crystal & space group & theory & remark & net moment [μB per atom] & experimental value \\
\hline
η-Ti$_4$Cu$_2$O & - & DFT-r2SCAN & the magnetic order is undecided & 0.32 & - \\
NiAl$_3$ & Pnma, orthorhombic & DFT-PBEsol & - & 0.00 & - \\
GdN & Fm-3m & r²SCAN+rVV10 & - & 3.50 & saturation moment per atom 3.3 μB (0 K) \\
HoZrPt & P-62m & DFT-r2SCAN & 4f moments left out & 0.00 & - \\
Hf$_2$SnO$_6$ & P4$_2$/mnm, tetragonal & DFT-r2SCAN & - & 0.00 & - \\
Mg$_2$TaN$_2$ & P-3m1, trigonal & vdW-DF-cx & - & 0.00 & - \\
ZrWNi$_6$ & P-6m2, hexagonal & DFT-r2SCAN & - & 0.00 & - \\
Ti2C & Fd-3m & DFT-r2SCAN & - & 0.00 & - \\
ZrCoNi$_2$Be$_2$ & Cmmm, orthorhombic & DFT-r2SCAN & - & 0.00 & - \\
Ca$_4$PtPb$_3$ & P4/mmm, tetragonal & DFT-r2SCAN & - & 0.00 & - \\
SiN$_2$ & Pa-3, cubic & DFT-r2SCAN & - & 0.00 & - \\
Ca$_2$PbHfO$_6$ & P2$_1$/c, monoclinic & DFT-PBEsol & - & 0.00 & - \\
SrCdPF & P4/nmm, tetragonal & r²SCAN+rVV10 & - & 0.00 & - \\
MgZr3N & Pm-3m & DFT-r2SCAN & - & 0.00 & - \\
LiHf$_2$Rh & Fm-3m, cubic & DFT-PBEsol & - & 0.00 & - \\
PbYTaO$_6$ & C2/c, monoclinic & DFT-r2SCAN & - & 0.00 & - \\
ZrAl$_3$ & P4/mmm, tetragonal & DFT-r2SCAN & - & 0.00 & - \\
CsK$_3$Ge$_9$ & I4mm, tetragonal & DFT-r2SCAN & - & 0.00 & - \\
Y$_2$O$_2$(O$_2$) & P3$_1$21, trigonal & DFT-r2SCAN & - & 0.00 & - \\
Ga2Ti2O7 & C2/m & DFT-r2SCAN & - & 0.00 & - \\
Th6In2O & Fm-3m & DFT-r2SCAN & - & 0.06 & - \\
RaLaFe2O5 & P4/mmm & r²SCAN+U & - & 0.00 & - \\
GaAlTeO$_6$ & P4$_2$nm, tetragonal & DFT-r2SCAN & - & 0.00 & - \\
HfCoNi$_2$Be$_2$ & Cmmm, orthorhombic & DFT-r2SCAN & - & 0.00 & - \\
CoNi$_2$Be$_3$ & P4/mmm, tetragonal & DFT-r2SCAN & - & 0.00 & - \\
hexagonal Hf5ZnB8 & P-6m2, no. 187 & DFT-r2SCAN & - & 0.00 & - \\
Ta6C5 & P3112 & DFT-r2SCAN & - & 0.00 & - \\
V$_2$SiO$_4$ & Imma, orthorhombic & DFT-r2SCAN & - & 0.00 & - \\
orthorhombic DyRu2SiC & Cmcm, no. 63 & DFT-r2SCAN & 4f moments left out & 0.00 & - \\
La$_2$O$_2$Br & I4/mmm, tetragonal & r²SCAN+rVV10 & the magnetic order is undecided & 0.20 & - \\
CrB-type MoB & - & DFT-r2SCAN & - & 0.00 & - \\
CoSn-type NiIn & - & DFT-r2SCAN & - & 0.00 & - \\